* amorphous Si3N4 with 4.3 NH2 and 4.3 NH per nm², tricarbonyl(trimethylenemethane)ruthenium adsorbed on a full inhibitor layer of benzoic acid (bound by PhCOOH + NH2* → C7H5O2* + NH3; 4.3 per nm²), 1.16 nm² cell: HSE06-D3(BJ)//r2SCAN+rVV10 (remark: not checked against measurements; one patch of a glass that a learned potential made; the slab has a lower form) molecular adsorption energy (negative if bound) -0.54 eV
* methylated amorphous SiO2 with 2.8 Si-CH3/nm² and 1.4 OH/nm² (model of SiOCH), aniline adsorbed, slab cell with a surface area of 1.45 nm²: rev-vdW-DF2//r2SCAN+rVV10 (remark: not checked against measurements; one patch of a glass that a learned potential made; the slab may have a lower form) molecular adsorption energy (negative if bound) -0.91 eV
* bare W(110) surface, methoxo(methyl)bis(methylcyclopentadienyl)hafnium adsorbed on a full inhibitor layer of acetic acid (bound by AcOH → C2H3O2* + ½ H2; 7.4 per nm²), less one molecule per cell,, slab cell with a surface area of 1.48 nm²: r2SCAN+rVV10 (remark: not checked against measurements) molecular adsorption energy (negative if bound) -0.55 eV